Compound & Space group & Case & Functional & Remark & Result \\
\hline
Li2AuIn & F-43m & orientation-averaged, single crystal, diffuse surface scattering (p = 0) & RPBE + a Boltzmann size-effect model & not checked against measurements; its bulk resistivity comes from a calculation that missed its lab check; the phonons aren't converged & square-wire resistivity at 295 K (5 nm wide) 32.2 μΩ cm; square-wire resistivity at 295 K (10 nm wide) 22.0 μΩ cm; square-wire resistivity at 295 K (20 nm wide) 16.9 μΩ cm; square-wire resistivity at 295 K (50 nm wide) 14.0 μΩ cm \\
Re2C & P63/mmc & orientation-averaged, single crystal, diffuse surface scattering (p = 0) & r2SCAN + SOC + a Boltzmann size-effect model & not checked against measurements; its bulk resistivity comes from a calculation that missed its lab check & square-wire resistivity at 295 K (5 nm wide) 35.5 μΩ cm; square-wire resistivity at 295 K (10 nm wide) 22.1 μΩ cm; square-wire resistivity at 295 K (20 nm wide) 15.4 μΩ cm; square-wire resistivity at 295 K (50 nm wide) 11.4 μΩ cm \\
γ-TiCu & P4/nmm & (100) top surface, current in that plane and perpendicular to [010], single crystal with fully diffuse surfaces & r2SCAN + a Boltzmann size-effect model & not checked against measurements; its bulk resistivity comes from a calculation that missed its lab check & square-wire resistivity at 295 K (5 nm wide) 56.7 μΩ cm; square-wire resistivity at 295 K (10 nm wide) 41.1 μΩ cm; square-wire resistivity at 295 K (20 nm wide) 33.3 μΩ cm \\
Ru2Al3 & I4/mmm & (100) single crystal, transport along [010], fully diffuse surface scattering (p = 0) & r2SCAN + a Boltzmann size-effect model & not checked against measurements; its bulk resistivity comes from a calculation that missed its lab check & square-wire resistivity at 295 K (5 nm wide) 20.6 μΩ cm; square-wire resistivity at 295 K (10 nm wide) 13.6 μΩ cm; square-wire resistivity at 295 K (20 nm wide) 9.91 μΩ cm \\
LiCu2Si & Fm-3m & orientation-averaged, single crystal, diffuse surface scattering (p = 0) & r2SCAN + a Boltzmann size-effect model & not checked against measurements; its bulk resistivity comes from a calculation that missed its lab check & square-wire resistivity at 295 K (5 nm wide) 23.1 μΩ cm; square-wire resistivity at 295 K (10 nm wide) 14.2 μΩ cm; square-wire resistivity at 295 K (20 nm wide) 9.70 μΩ cm; square-wire resistivity at 295 K (50 nm wide) 6.97 μΩ cm \\
CsCl-type LuPd & Pm-3m & averaged over orientations, single crystal with fully diffuse surfaces & r2SCAN + a Boltzmann size-effect model & not checked against measurements; its bulk resistivity comes from a calculation that missed its lab check & square-wire resistivity at 295 K (5 nm wide) 25.2 μΩ cm; square-wire resistivity at 295 K (10 nm wide) 16.2 μΩ cm; square-wire resistivity at 295 K (20 nm wide) 11.8 μΩ cm; square-wire resistivity at 295 K (50 nm wide) 9.23 μΩ cm \\
Au3Cd & Pm-3m & (110) top surface, current in that plane and perpendicular to [001], single crystal with fully diffuse surfaces & r2SCAN + a Boltzmann size-effect model & not checked against measurements; its bulk resistivity comes from a calculation that missed its lab check & square-wire resistivity at 295 K (5 nm wide) 22.5 μΩ cm; square-wire resistivity at 295 K (10 nm wide) 14.5 μΩ cm; square-wire resistivity at 295 K (20 nm wide) 10.3 μΩ cm \\
Ru2Si & Pnma & (100) top surface, current in that plane and perpendicular to [010], single crystal with fully diffuse surfaces & r2SCAN + a Boltzmann size-effect model & not checked against measurements; its bulk resistivity comes from a calculation that missed its lab check & square-wire resistivity at 295 K (5 nm wide) 76.1 μΩ cm; square-wire resistivity at 295 K (10 nm wide) 60.7 μΩ cm; square-wire resistivity at 295 K (20 nm wide) 53.2 μΩ cm \\
CrB-type CaSi & Cmcm & averaged over orientations, single crystal with fully diffuse surfaces & PBEsol + a Boltzmann size-effect model & not checked against measurements; its bulk resistivity comes from a calculation that missed its lab check & square-wire resistivity at 295 K (5 nm wide) 97.2 μΩ cm; square-wire resistivity at 295 K (10 nm wide) 66.4 μΩ cm; square-wire resistivity at 295 K (20 nm wide) 50.8 μΩ cm; square-wire resistivity at 295 K (50 nm wide) 41.8 μΩ cm \\
L12 CuAu3 & - & orientation-averaged, single crystal, diffuse surface scattering (p = 0) & PBEsol + a Boltzmann size-effect model & not checked against measurements; its bulk resistivity comes from a calculation that missed its lab check & square-wire resistivity at 295 K (5 nm wide) 26.5 μΩ cm; square-wire resistivity at 295 K (10 nm wide) 15.8 μΩ cm; square-wire resistivity at 295 K (20 nm wide) 10.3 μΩ cm; square-wire resistivity at 295 K (50 nm wide) 6.94 μΩ cm \\
ScPd & Pm-3m & orientation-averaged, single crystal, diffuse surface scattering (p = 0) & RPBE + a Boltzmann size-effect model & not checked against measurements; its bulk resistivity comes from a calculation that missed its lab check; the phonons aren't converged & square-wire resistivity at 295 K (5 nm wide) 27.1 μΩ cm; square-wire resistivity at 295 K (10 nm wide) 18.4 μΩ cm; square-wire resistivity at 295 K (20 nm wide) 14.2 μΩ cm; square-wire resistivity at 295 K (50 nm wide) 11.8 μΩ cm \\
Cu2ScAl & Fm-3m & (111) top surface, current in that plane and perpendicular to [10-1], single crystal with fully diffuse surfaces & r2SCAN + a Boltzmann size-effect model & not checked against measurements; its bulk resistivity comes from a calculation that missed its lab check & square-wire resistivity at 295 K (5 nm wide) 39.4 μΩ cm; square-wire resistivity at 295 K (10 nm wide) 26.3 μΩ cm; square-wire resistivity at 295 K (20 nm wide) 19.5 μΩ cm \\
YPd2Si2 & I4/mmm & averaged over orientations, single crystal with fully diffuse surfaces & RPBE + a Boltzmann size-effect model & not checked against measurements; its bulk resistivity comes from a calculation that missed its lab check & square-wire resistivity at 295 K (5 nm wide) 44.1 μΩ cm; square-wire resistivity at 295 K (10 nm wide) 30.9 μΩ cm; square-wire resistivity at 295 K (20 nm wide) 24.3 μΩ cm; square-wire resistivity at 295 K (50 nm wide) 20.5 μΩ cm \\
alpha-NbPd3 & - & (101) single crystal, in-plane transport perpendicular to [010], fully diffuse surface scattering (p = 0) & r2SCAN + a Boltzmann size-effect model & not checked against measurements; its bulk resistivity comes from a calculation that missed its lab check & square-wire resistivity at 295 K (5 nm wide) 61.6 μΩ cm; square-wire resistivity at 295 K (10 nm wide) 39.7 μΩ cm; square-wire resistivity at 295 K (20 nm wide) 28.4 μΩ cm \\
CaNi2P2 & I4/mmm & (001) single crystal, in-plane transport perpendicular to [100], fully diffuse surface scattering (p = 0) & r2SCAN + a Boltzmann size-effect model & not checked against measurements; its bulk resistivity comes from a calculation that missed its lab check & square-wire resistivity at 295 K (5 nm wide) 48.4 μΩ cm; square-wire resistivity at 295 K (10 nm wide) 33.2 μΩ cm; square-wire resistivity at 295 K (20 nm wide) 25.4 μΩ cm \\
B19 MoIr & - & (010) single crystal, in-plane transport perpendicular to [100], fully diffuse surface scattering (p = 0) & r2SCAN + a Boltzmann size-effect model & not checked against measurements; its bulk resistivity comes from a calculation that missed its lab check; the phonons aren't converged & square-wire resistivity at 295 K (5 nm wide) 28.8 μΩ cm; square-wire resistivity at 295 K (10 nm wide) 19.6 μΩ cm; square-wire resistivity at 295 K (20 nm wide) 15.2 μΩ cm \\
tetragonal Pt2Si & - & (110) single crystal, in-plane transport perpendicular to [1-11], fully diffuse surface scattering (p = 0) & r2SCAN + a Boltzmann size-effect model & not checked against measurements; its bulk resistivity comes from a calculation that missed its lab check & square-wire resistivity at 295 K (5 nm wide) 33.4 μΩ cm; square-wire resistivity at 295 K (10 nm wide) 18.8 μΩ cm; square-wire resistivity at 295 K (20 nm wide) 11.4 μΩ cm \\
ScGe2 & Cmcm & (100) single crystal, transport along [001], fully diffuse surface scattering (p = 0) & r2SCAN + a Boltzmann size-effect model & not checked against measurements; its bulk resistivity comes from a calculation that missed its lab check & square-wire resistivity at 295 K (5 nm wide) 31.2 μΩ cm; square-wire resistivity at 295 K (10 nm wide) 21.8 μΩ cm; square-wire resistivity at 295 K (20 nm wide) 17.3 μΩ cm \\
Cu3Au-type PdCu3 & - & (001) single crystal, transport along [100], fully diffuse surface scattering (p = 0) & r2SCAN + a Boltzmann size-effect model & not checked against measurements; its bulk resistivity comes from a calculation that missed its lab check & square-wire resistivity at 295 K (5 nm wide) 19.0 μΩ cm; square-wire resistivity at 295 K (10 nm wide) 10.8 μΩ cm; square-wire resistivity at 295 K (20 nm wide) 6.66 μΩ cm \\
B2 RuGa & Pm-3m & (001) top surface, current in that plane and perpendicular to [100], single crystal with fully diffuse surfaces & r2SCAN + a Boltzmann size-effect model & not checked against measurements; its bulk resistivity comes from a calculation that missed its lab check & square-wire resistivity at 295 K (5 nm wide) 19.6 μΩ cm; square-wire resistivity at 295 K (10 nm wide) 14.8 μΩ cm; square-wire resistivity at 295 K (20 nm wide) 12.4 μΩ cm \\
MgCu2-type Al2La & - & (001) single crystal, transport along [110], fully diffuse surface scattering (p = 0) & r2SCAN + a Boltzmann size-effect model & not checked against measurements; its bulk resistivity comes from a calculation that missed its lab check & square-wire resistivity at 295 K (5 nm wide) 83.9 μΩ cm; square-wire resistivity at 295 K (10 nm wide) 67.1 μΩ cm; square-wire resistivity at 295 K (20 nm wide) 58.9 μΩ cm \\
Os2Al3 & I4/mmm & (110) single crystal, transport along [1-10], fully diffuse surface scattering (p = 0) & r2SCAN + a Boltzmann size-effect model & not checked against measurements; its bulk resistivity comes from a calculation that missed its lab check & square-wire resistivity at 295 K (5 nm wide) 32.5 μΩ cm; square-wire resistivity at 295 K (10 nm wide) 21.3 μΩ cm; square-wire resistivity at 295 K (20 nm wide) 15.4 μΩ cm \\
CaCo2Si2 & I4/mmm & (110) single crystal, in-plane transport perpendicular to [1-10], fully diffuse surface scattering (p = 0) & r2SCAN + a Boltzmann size-effect model & not checked against measurements; its bulk resistivity comes from a calculation that missed its lab check & square-wire resistivity at 295 K (5 nm wide) 28.7 μΩ cm; square-wire resistivity at 295 K (10 nm wide) 18.6 μΩ cm; square-wire resistivity at 295 K (20 nm wide) 13.3 μΩ cm \\
theta-CuGa2 & P4/mmm & averaged over orientations, single crystal with fully diffuse surfaces & RPBE + a Boltzmann size-effect model & not checked against measurements; its bulk resistivity comes from a calculation that missed its lab check & square-wire resistivity at 295 K (5 nm wide) 28.6 μΩ cm; square-wire resistivity at 295 K (10 nm wide) 18.6 μΩ cm; square-wire resistivity at 295 K (20 nm wide) 13.6 μΩ cm; square-wire resistivity at 295 K (50 nm wide) 10.7 μΩ cm \\